Simulation summary

Crystal  Space group  Case  Functional  Remark  Result
O-precovered Rh(111) (9.9 O per nm²) with adsorbed RhF6  -  slab area 1.01 × 10⁻¹⁴ cm² per cell  r2SCAN+rVV10//rev-vdW-DF2  the same calculation in rev-vdW-DF2 missed its lab check on clean surfaces; the energy of spin polarization is rev-vdW-DF2's; the layer rearranges into a higher form than its reference, and a lower one may exist; the search may have missed a lower arrangement of the layer; the slab's lower magnetic state isn't used  binding energy to the surface (negative if bound) -3.03 eV; shift in adsorption energy vs. the clean surface (positive if weaker) 1.69 eV
surface step IrO(acac)* → IrO* + acac* on the Ir(100) surface  -  acac: acetylacetonate  rev-vdW-DF2  this method missed its lab check; the barrier may be too low, as DFT didn't follow the whole path  Ea from the adsorbed reactant 1.06 eV
tungsten mononitride  Pm-3m, cubic  interstitial yttrium diffusion  PBEsol on r2SCAN geometries  not checked against measurements  3D migration barrier 6.60 eV; transition-state solution energy of Y, highest saddle, vs. elemental bulk Y 6.64 eV
bare TiN(100)  -  reaction CoCp(CO)2 → Co(C5H5)(CO)* + CO* (dissociative adsorption), 1.16 nm² cell  rev-vdW-DF2//r2SCAN+rVV10  not checked against measurements; its electronic state is in doubt  reactant adsorption energy (negative if bound) -0.94 eV